Simulation summary

## B4Co2V(0 1 0) slab (Immm)
RPBE results
DFT-RPBE adsorption energy E_ads of O: 0.32 eV
energy of adsorption of CO (GGA-RPBE): -1.25 eV
RPBE adsorption energy difference ΔE_O − ΔE_CO: 1.58 eV

## GaTb2Tc3(0001) slab (R-3m)
RPBE results
DFT-RPBE adsorption energy E_ads of O: -1.02 eV
DFT-RPBE adsorption energy E_ads of N: -1.30 eV
ΔE_N* − ΔE_O* (RPBE): -0.29 eV

## Ni3Pt13Cu2 (P-31m), (0001) surface
RPBE results
DFT-RPBE adsorption energy E_ads of O: 1.97 eV
energy of adsorption of OH (GGA-RPBE): 1.13 eV
RPBE adsorption energy difference ΔE_O − ΔE_OH: 0.84 eV

## BiGeNi5(0 0 1) slab (I4/mmm)
RPBE results
remark: relaxed again to a volume 12% larger than its try's
DFT-RPBE adsorption energy E_ads of O: 1.67 eV
energy of adsorption of OH (GGA-RPBE): 0.67 eV
RPBE adsorption energy difference ΔE_O − ΔE_OH: 0.99 eV

## Cu3NaO12Ti4(1 0 0) slab (Im-3), slab: large
RPBE results
DFT-RPBE adsorption energy E_ads of O: 2.56 eV
energy of adsorption of OOH (GGA-RPBE): 3.86 eV
RPBE adsorption energy difference ΔE_O − ΔE_OOH: -1.30 eV

## Cu4Pd10Ta(0 0 1) slab (I4/m)
RPBE results
DFT-RPBE adsorption energy E_ads of O: 1.10 eV
energy of adsorption of OH (GGA-RPBE): 0.69 eV
RPBE adsorption energy difference ΔE_O − ΔE_OH: 0.41 eV

## AgAu6Cu4Pd(0 0 1) slab (Pmmm), slab: large
RPBE results
DFT-RPBE adsorption energy E_ads of O: 2.33 eV
energy of adsorption of OOH (GGA-RPBE): 4.22 eV
RPBE adsorption energy difference ΔE_O − ΔE_OOH: -1.89 eV

## MnRh2SbZn(0 0 1) slab (P4/nmm)
RPBE results
DFT-RPBE adsorption energy E_ads of O: 0.95 eV
energy of adsorption of CO (GGA-RPBE): -0.68 eV
RPBE adsorption energy difference ΔE_O − ΔE_CO: 1.64 eV